Simulation summary

Mg2Zn3O5 (space group Imm2) by r2SCAN → enthalpy of formation -2.16 eV atom⁻¹
monoclinic ZnPTe3 (space group C2/m) by PBE+D3(BJ) → enthalpy of formation -0.01 eV atom⁻¹
Sb8S6Te5Se (space group Pm) by r²SCAN+D3(BJ) → enthalpy of formation -0.23 eV atom⁻¹
monoclinic MgCdZn2Si2O8 (space group C2/m) by r2SCAN → enthalpy of formation -2.32 eV atom⁻¹
monoclinic In2Ga3AlP6 (space group Cm) by BLYP (remark: doubtful: it includes the strain energy of another functional's geometry) → enthalpy of formation -0.38 eV atom⁻¹
CoSn2 (space group I4/mcm) by PBEsol → enthalpy of formation -0.14 eV atom⁻¹
hexagonal CsBa2 (space group P6_3/mmc) by LDA → enthalpy of formation 0.17 eV atom⁻¹
monoclinic W2Mo2S5Te3 (space group Cm) by PET-OMat-S+D3(BJ) (machine-learned potential) → enthalpy of formation -0.65 eV atom⁻¹
cubic In4Sb3As (space group P-43m) by r2SCAN (remark: doubtful: it includes the strain energy of another functional's geometry) → enthalpy of formation -0.26 eV atom⁻¹
orthorhombic Mo2SSe3 (space group Pmn2_1) by rev-vdW-DF2 → enthalpy of formation -0.77 eV atom⁻¹
TaNbC2 (space group R-3m) by PBE → enthalpy of formation -0.64 eV atom⁻¹
β-quartz GeO2 by PBEsol → enthalpy of formation -1.61 eV atom⁻¹ [experimental value: GeO2 (phase not stated): formation enthalpy -539.2 kJ/mol, or -1.863 eV/atom]